Relaxed structures from a DFT study of CH adsorbed on Al/Rh-terminated RhAl(110) precovered with 5.9 Al(CH3) per nm²

They can include metastable forms and reference structures, such as a clean host or a free molecule. Learned potentials proposed many of the starting structures, and made any amorphous part.

A slab (Al38C7H19Rh32), relaxed in rev-vdW-DF2 with the first 32 atoms held:
96
Lattice="10.3569 0 0 -3.4523 9.7646 0 0 0 25" pbc="T T F"
Rh 0.863 1.221 6
Al 3.452 1.221 6
Rh 6.042 1.221 6
Al 8.631 1.221 6
Al 0 3.662 6
Rh 2.589 3.662 6
Al 5.178 3.662 6
Rh 7.768 3.662 6
Rh -0.863 6.103 6
Al 1.726 6.103 6
Rh 4.315 6.103 6
Al 6.905 6.103 6
Al -1.726 8.544 6
Rh 0.863 8.544 6
Al 3.452 8.544 6
Rh 6.042 8.544 6
Al 0 0 8.114
Rh 2.589 0 8.114
Al 5.178 0 8.114
Rh 7.768 0 8.114
Rh -0.863 2.441 8.114
Al 1.726 2.441 8.114
Rh 4.315 2.441 8.114
Al 6.905 2.441 8.114
Al -1.726 4.882 8.114
Rh 0.863 4.882 8.114
Al 3.452 4.882 8.114
Rh 6.042 4.882 8.114
Rh -2.589 7.324 8.114
Al 0 7.324 8.114
Rh 2.589 7.324 8.114
Al 5.179 7.324 8.114
Rh 0.866 1.21 10.197
Al 3.469 1.209 10.236
Rh 6.045 1.213 10.248
Al 8.632 1.236 10.247
Al -0.017 3.674 10.186
Rh 2.6 3.663 10.197
Al 5.18 3.661 10.234
Rh 7.779 3.657 10.215
Rh -0.855 6.094 10.215
Al 1.712 6.097 10.247
Rh 4.285 6.133 10.232
Al 6.9 6.106 10.213
Al -1.725 8.543 10.234
Rh 0.871 8.543 10.248
Rh 6.003 8.562 10.232
Al 3.447 8.548 10.259
Al 1.736 2.434 12.151
Al -0.001 0.006 12.305
Al 6.911 2.467 12.323
Al 3.447 4.882 12.305
Rh 6.015 4.87 12.296
Al -0.022 7.309 12.322
Rh -2.587 7.353 12.296
Al 5.133 0.032 12.381
Rh -0.864 2.531 12.389
Rh 4.316 2.451 12.448
Rh 0.778 4.854 12.389
Al 5.234 7.284 12.437
Rh -0.872 9.761 12.448
Rh 7.773 0.013 12.488
Al 8.547 4.942 12.477
Rh 2.579 7.315 12.488
C 0.841 3.067 13.75
Al 8.717 1.36 14.339
Al 2.675 1.77 14.342
Al 5.282 3.768 14.308
Al 1.624 5.975 14.339
Al -1.791 8.411 14.308
Al 3.366 8.605 14.408
H 0.554 3.27 14.785
C 8.939 1.588 16.282
C 2.704 1.75 16.314
C 5.528 3.941 16.252
C 1.484 5.689 16.282
C -1.872 8.12 16.252
C 3.131 8.772 16.358
H -0.602 2.293 16.507
H 6.497 4.423 16.462
H 1.091 4.685 16.507
H -2 7.046 16.462
H 6.635 0.059 16.679
H 3.546 1.153 16.7
H 1.776 1.318 16.721
H 8.019 2 16.727
H 2.803 2.768 16.721
H 4.742 4.579 16.69
H 0.789 6.42 16.728
H 2.16 8.368 16.681
H -2.737 8.646 16.69
H 9.155 0.641 16.8
H 5.495 2.975 16.779
H 2.449 5.802 16.8
H -0.973 8.477 16.779
H 3.913 8.223 16.909

A slab (Al38C7H19Rh32), relaxed in rev-vdW-DF2 with the first 32 atoms held:
96
Lattice="10.3569 0 0 -3.4523 9.7646 0 0 0 25" pbc="T T F"
Rh 0.863 1.221 6
Al 3.452 1.221 6
Rh 6.042 1.221 6
Al 8.631 1.221 6
Al 0 3.662 6
Rh 2.589 3.662 6
Al 5.178 3.662 6
Rh 7.768 3.662 6
Rh -0.863 6.103 6
Al 1.726 6.103 6
Rh 4.315 6.103 6
Al 6.905 6.103 6
Al -1.726 8.544 6
Rh 0.863 8.544 6
Al 3.452 8.544 6
Rh 6.042 8.544 6
Al 0 0 8.114
Rh 2.589 0 8.114
Al 5.178 0 8.114
Rh 7.768 0 8.114
Rh -0.863 2.441 8.114
Al 1.726 2.441 8.114
Rh 4.315 2.441 8.114
Al 6.905 2.441 8.114
Al -1.726 4.882 8.114
Rh 0.863 4.882 8.114
Al 3.452 4.882 8.114
Rh 6.042 4.882 8.114
Rh -2.589 7.324 8.114
Al 0 7.324 8.114
Rh 2.589 7.324 8.114
Al 5.179 7.324 8.114
Rh 0.885 1.206 10.216
Al 3.459 1.212 10.208
Rh 6.062 1.236 10.229
Al 8.63 1.221 10.197
Al -0.009 3.644 10.233
Rh 7.76 3.637 10.229
Rh 2.565 3.683 10.225
Al 5.174 3.665 10.209
Rh -0.849 6.092 10.248
Al 1.736 6.096 10.25
Rh 4.287 6.118 10.224
Al 6.914 6.099 10.208
Al -1.714 8.535 10.238
Rh 0.877 8.535 10.248
Rh 6.063 8.528 10.216
Al 3.466 8.558 10.233
Al 5.234 0.014 12.293
Al 1.731 2.416 12.316
Rh 4.262 2.409 12.27
Al 8.636 4.825 12.292
Rh 6.054 4.943 12.27
Al 0.013 7.314 12.335
Al 5.204 7.327 12.316
Al -3.407 9.732 12.335
Rh -0.817 2.324 12.377
Al 3.513 4.839 12.407
Rh 4.441 9.761 12.377
Rh 0.862 4.857 12.479
Rh -2.556 7.309 12.47
Rh 2.612 7.333 12.479
Rh -0.838 9.737 12.47
Al 6.705 2.583 12.647
C 7.994 1.671 13.725
Al 3.639 1.349 14.304
Al -0.028 3.464 14.331
Al 6.846 5.883 14.303
Al 3.628 8.636 14.331
Al 1.662 6.148 14.393
Al -1.779 8.58 14.399
H 8.148 1.563 14.805
C 3.925 1.517 16.243
C 6.783 5.553 16.242
C -0.144 3.137 16.267
C 1.415 6.323 16.345
C -2.015 8.742 16.349
C 3.897 8.855 16.267
H -0.331 2.066 16.449
H 4.838 2.108 16.423
H 6.533 4.494 16.419
H 4.841 9.396 16.449
H 1.503 0.027 16.673
H 3.086 2.048 16.725
H -0.98 3.696 16.718
H 0.445 5.914 16.667
H 6.001 6.164 16.725
H 1.467 7.375 16.666
H 7.363 8.348 16.664
H 3.087 9.452 16.718
H 4.033 0.547 16.754
H 0.772 3.424 16.806
H 7.733 5.776 16.754
H 3.938 7.897 16.806
H 2.197 5.776 16.898
H -1.242 8.179 16.899

A slab (Al38C7H19Rh32), relaxed in rev-vdW-DF2 with the first 32 atoms held:
96
Lattice="10.3569 0 0 -3.4523 9.7646 0 0 0 25" pbc="T T F"
Rh 0.863 1.221 6
Al 3.452 1.221 6
Rh 6.042 1.221 6
Al 8.631 1.221 6
Al 0 3.662 6
Rh 2.589 3.662 6
Al 5.178 3.662 6
Rh 7.768 3.662 6
Rh -0.863 6.103 6
Al 1.726 6.103 6
Rh 4.315 6.103 6
Al 6.905 6.103 6
Al -1.726 8.544 6
Rh 0.863 8.544 6
Al 3.452 8.544 6
Rh 6.042 8.544 6
Al 0 0 8.114
Rh 2.589 0 8.114
Al 5.178 0 8.114
Rh 7.768 0 8.114
Rh -0.863 2.441 8.114
Al 1.726 2.441 8.114
Rh 4.315 2.441 8.114
Al 6.905 2.441 8.114
Al -1.726 4.882 8.114
Rh 0.863 4.882 8.114
Al 3.452 4.882 8.114
Rh 6.042 4.882 8.114
Rh -2.589 7.324 8.114
Al 0 7.324 8.114
Rh 2.589 7.324 8.114
Al 5.179 7.324 8.114
Rh 0.869 1.245 10.229
Al 3.455 1.219 10.206
Rh 6.066 1.199 10.221
Al 8.641 1.239 10.233
Rh 2.568 3.648 10.229
Al -0.001 3.662 10.198
Al 5.172 3.671 10.207
Rh 7.747 3.68 10.218
Rh -0.887 6.117 10.218
Al 1.712 6.087 10.233
Rh 4.3 6.111 10.249
Al 6.893 6.111 10.241
Al -1.738 8.547 10.207
Rh 0.891 8.529 10.221
Al 3.442 8.551 10.249
Rh 6.029 8.556 10.249
Al 0 0.056 12.304
Rh 4.368 2.473 12.264
Al 6.903 2.466 12.304
Al 3.399 4.864 12.304
Al -0.024 7.317 12.304
Al 5.154 7.341 12.326
Rh -0.876 9.704 12.264
Al 5.116 0.044 12.399
Rh 9.449 2.561 12.375
Rh 0.734 4.885 12.375
Al 8.577 4.92 12.369
Rh 7.769 0.028 12.479
Rh 6.013 4.91 12.473
Rh 2.563 7.313 12.48
Rh 7.732 7.341 12.474
Al 1.927 2.299 12.646
C 0.638 3.211 13.723
Al 8.659 1.424 14.329
Al 5.047 3.482 14.303
Al 1.543 6.009 14.329
Al -1.601 8.729 14.303
Al 6.831 6.154 14.402
Al 3.482 8.523 14.395
H 0.487 3.317 14.803
C 4.899 3.178 16.241
C -1.367 8.973 16.241
C 8.775 1.766 16.264
C 1.253 5.787 16.263
H 4.474 2.176 16.418
H 9.001 2.832 16.434
H 0.319 5.225 16.431
C 6.77 6.189 16.37
C 3.623 8.424 16.36
H -0.575 9.719 16.418
H 9.585 1.183 16.732
H 4.226 3.909 16.719
H 2.068 5.212 16.733
H 3.54 7.39 16.727
H 4.576 8.837 16.724
H -2.286 9.348 16.721
H 7.844 1.522 16.797
H 5.869 3.24 16.758
H 7.586 5.57 16.785
H 5.824 5.784 16.759
H 1.179 6.747 16.796
H 6.894 7.205 16.772
H -1.085 8.041 16.757
H 2.813 9.005 16.835

A slab (Al38C6H18Rh32), relaxed in rev-vdW-DF2 with the first 32 atoms held:
94
Lattice="10.3569 0 0 -3.4523 9.7646 0 0 0 25" pbc="T T F"
Rh 0.863 1.221 6
Al 3.452 1.221 6
Rh 6.042 1.221 6
Al 8.631 1.221 6
Al 0 3.662 6
Rh 2.589 3.662 6
Al 5.178 3.662 6
Rh 7.768 3.662 6
Rh -0.863 6.103 6
Al 1.726 6.103 6
Rh 4.315 6.103 6
Al 6.905 6.103 6
Al -1.726 8.544 6
Rh 0.863 8.544 6
Al 3.452 8.544 6
Rh 6.042 8.544 6
Al 0 0 8.114
Rh 2.589 0 8.114
Al 5.178 0 8.114
Rh 7.768 0 8.114
Rh -0.863 2.441 8.114
Al 1.726 2.441 8.114
Rh 4.315 2.441 8.114
Al 6.905 2.441 8.114
Al -1.726 4.882 8.114
Rh 0.863 4.882 8.114
Al 3.452 4.882 8.114
Rh 6.042 4.882 8.114
Rh -2.589 7.324 8.114
Al 0 7.324 8.114
Rh 2.589 7.324 8.114
Al 5.179 7.324 8.114
Rh 0.883 1.199 10.223
Al 3.454 1.223 10.224
Rh 6.044 1.226 10.195
Al 8.626 1.224 10.206
Al 0 3.661 10.223
Rh 2.57 3.685 10.228
Al 5.181 3.66 10.208
Rh 7.763 3.657 10.195
Rh 4.287 6.113 10.228
Al 6.903 6.1 10.224
Al 3.453 8.544 10.223
Rh 6.068 8.532 10.224
Rh -0.86 6.107 10.25
Al 1.728 6.101 10.255
Al -1.728 8.545 10.252
Rh 0.86 8.54 10.25
Al 5.197 0.016 12.314
Al 1.733 2.439 12.311
Rh 4.313 2.416 12.291
Rh -0.858 2.468 12.288
Rh 6.064 4.893 12.291
Al 8.622 4.859 12.314
Al -0.012 7.332 12.342
Al 5.182 7.317 12.312
Rh 4.292 9.75 12.289
Al 10.279 0.055 12.38
Al 3.521 4.834 12.426
Rh 2.58 0.004 12.481
Al 6.906 2.44 12.482
Rh 0.873 4.88 12.482
Rh 2.594 7.315 12.482
Rh 7.761 7.331 12.481
Al 3.612 1.379 14.314
Al -0.091 3.451 14.314
Al 6.811 5.897 14.314
Al 3.619 8.7 14.314
Al 1.652 6.154 14.403
Al -1.838 8.623 14.402
C 3.866 1.56 16.258
C -0.176 3.135 16.255
C 6.736 5.594 16.258
C 3.883 8.883 16.256
H -0.431 2.079 16.439
C 1.41 6.322 16.353
C -2.065 8.783 16.353
H 4.787 9.484 16.444
H 4.769 2.161 16.453
H 6.475 4.541 16.452
H 1.444 0.068 16.676
H 3.014 2.082 16.723
H -0.966 3.747 16.721
H 0.439 5.917 16.674
H 5.959 6.22 16.728
H 1.467 7.373 16.676
H 7.32 8.38 16.675
H 3.036 9.414 16.722
H 3.975 0.593 16.773
H 0.767 3.361 16.777
H 7.686 5.816 16.768
H 3.993 7.918 16.775
H 2.192 5.77 16.903
H -1.283 8.228 16.898
